Calculated properties

* TiGeSi, (010) surface slab, about 8 Å thick (on the ordered crystal's own axes): MS2 density of electronic states g(E) within roughly 0.2 eV on either side of the Fermi level 0.505 states/eV per atom
* B2 NiAl (space group Pm-3m), (110) surface, 10.1 Å film: DFT (PBEsol) density of electronic states g(E) within roughly 0.2 eV on either side of the Fermi level 0.493 states/eV per atom
* WC-type niobium nitride (space group P6̄m2), (112̄0)-oriented surface, 4.4 Å film: DFT-LDA density of electronic states g(E) within roughly 0.2 eV on either side of the Fermi level 0.867 states/eV per atom
* CoGa₃ (space group P4₂/mnm), (100)-oriented surface, 12.5 Å film: DFT (PBE) density of electronic states g(E) within roughly 0.2 eV on either side of the Fermi level 0.539 states/eV per atom
* beta-MgPd₃: WC density of electronic states g(E) within roughly 0.2 eV on either side of the Fermi level 0.988 states/eV per atom, mean carrier speed at the Fermi energy 3.586 10⁵ m/s
* hcp Ge (space group P63/mmc), (0001) surface, 12.5 Å film: DFT-LDA density of electronic states g(E) within roughly 0.2 eV on either side of the Fermi level 0.535 states/eV per atom
* dicopper antimonide (space group P4/nmm), (100)-oriented surface, 10.1 Å film: WC density of electronic states g(E) within roughly 0.2 eV on either side of the Fermi level 0.307 states/eV per atom
* CuSnO2 (space group P4mm), sheet, 2 layers: revPBE+D3(BJ) density of electronic states g(E) within roughly 0.2 eV on either side of the Fermi level 0.316 states/eV per atom